DFT results

| formula | symmetry | system | functional | surface energy [J/m2] |
|---|---|---|---|---|
| monoclinic Pt2NiCu3(100) slab | C2/m | d_slab = 3.9 Å | r2SCAN | 2.16 |